Formula; Symmetry; System; Theory; Remark; Result; expt.
MgSc4C2S; P-6m2; (11-20) surface, 8.4 Å film; r²SCAN; -; N(E) within ~0.2 eV of EF 0.472 states/eV per atom; -
Nb₂Ti₃C₅; No. 166; neutral C vacancy (site 2 of 3), 40-atom cell; HSE06; -; N(E) within ~0.4 eV of EF 0.225 states/eV per atom; -
Cd3Hg9S10Se2; Pm; -; GGA-PBEsol; -; E_mix (ref. Cd₆S₅Se and Hg₆S₅Se, both R3m) 1.032 meV per atom; -
nickel(II) perrhenate; No. 164; W at the Re position, 1 in 6; DD-RSH-CAM; -; "theoretical largest energy gap near the Fermi level 3.770 eV; theoretical gap between the highest occupied and lowest unoccupied levels 2.746 eV; total spin moment ms of the cell 7 Bohr magnetons; maximum site-projected spin moment 1.860 Bohr magnetons"; -
K2NiF4-type calcium orthosilicate; No. 139; (1 0 0)-oriented surface, 7.1 Å film; r²SCAN; -; electron affinity (EA) 1.1 eV; -
β-dimagnesium silicide; -; Zr at the Mg position, 6.25% Zr; WC; doubtful: the moment doesn't fit the electron count, so bands are partly filled on this k-mesh; "theoretical largest energy gap near the Fermi level 0.265 eV; theoretical gap between the highest occupied and lowest unoccupied levels 0.000 eV"; undoped Mg2Si (antifluorite, Fm-3m): band gap = 0.77 eV (0 K, indirect)
CaCu₆Sb₄; No. 143; neutral Cu vacancy (10-fold site), 33-atom cell, from the pure elements; r²SCAN; -; energy of formation 0.2 eV; -
Pt₃Ag₂; No. 164; (101̄1)-oriented surface, 9.4 Å film; r2SCAN+SOC; -; N(E) within ~0.2 eV of EF 0.775 states/eV per atom; -
SrBe₂PAs; No. 107; (1 0 0)-oriented surface, 5.6 Å film; r²SCAN; doubtful: the cells may differ in a second way, such as a distortion that only some of them made, so their differences needn't come from the stated change; electron affinity (EA) 3.8 eV; -
brownmillerite C2A; -; Ta at the Ca position, 1 in 8; LDA; -; "total spin moment ms of the cell 1 Bohr magnetons; maximum site-projected spin moment 0.410 Bohr magnetons"; -
NbPt₆In; No. 123; W at the Nb position, 1 in 4; PET-OMAD-S (machine-learned potential); -; substitution energy E_sub 1.9 eV; -
Y₂Sc₃AlN₆; No. 5; Cd at the Sc position (site 2 of 3), 1 in 9; r²SCAN; -; "lattice parameter a 5.664 Å; b lattice parameter 9.749 Å; unit-cell parameter c 5.675 Å; average nearest-neighbor distance at the 6-coordinate dopant site 2.463 Å; ΔV/V (per-atom volumes) 1.331 %"; -
ScNbRuRh; F-43m; neutral Sc-on-Rh antisite, 32-atom cell, from the pure elements; GGA-PBEsol; -; energy of formation 1.6 eV; -
chalcopyrite zinc germanium diphosphide; No. 122; Cu at the Zn position, 1 in 10; r²SCAN; -; "lattice parameter a 5.435 Å; unit-cell parameter c 10.70 Å; average nearest-neighbor distance at the 4-coordinate dopant site 2.268 Å; ΔV/V (per-atom volumes) -0.744 %"; -
Mg₂Zr₂Ti; No. 139; -; PET-MAD-S 1.6 (machine-learned potential); -; bulk modulus K 62 GPa; -
Zr₂VCo₂Cu; No. 12; -; LAK; -; theoretical VBM–CBM gap 0.0 eV; -
V4Pd; Fmmm; (100) surface, 7.7 Å film; GGA-PBEsol; -; theoretical VBM–CBM gap 0.0 eV; -
Cu2ZnSnS4; I-42m; -; LC-ωPBE; -; "theoretical largest energy gap near the Fermi level 6.320 eV; theoretical gap between the highest occupied and lowest unoccupied levels 6.320 eV"; -
Ba₄BiP; No. 123; neutral Ba vacancy, 24-atom cell, from the pure elements; HSE06; doubtful: it includes the strain energy of another functional's geometry; energy of formation 0.6 eV; -
NaYTl2Cl6; R-3; (11-20) surface, 7.5 Å film; r2SCAN+SOC; doubtful: it includes the strain energy of another functional's geometry; specific surface energy 0.3 J/m²; -
TiN₃Cl₃; No. 2; I at the Cl position (site 2 of 3), 1 in 12; r2SCAN+D3(BJ); -; "lattice parameter a 5.826 Å; mean shortest interatomic distance from the doping site 2.579 Å; ΔV/V (per-atom volumes) 4.659 %"; -
Hf₃VN₄; No. 166; W at the Hf position (site 1 of 3), 5.56% W; r²SCAN; -; "lattice parameter a 3.162 Å; unit-cell parameter c 60.31 Å; average nearest-neighbor distance at the 6-coordinate dopant site 2.274 Å; ΔV/V (per-atom volumes) -0.483 %"; -
La₆Co₂N; No. 12; -; r²SCAN; -; N(E) within ~0.2 eV of EF 0.904 states/eV per atom; -
Ni₂Sn₃; -; (0001)-oriented slab, about 11 Å thick, with Pd for the outermost Ni; SOGGA; -; theoretical VBM–CBM gap 0.0 eV; -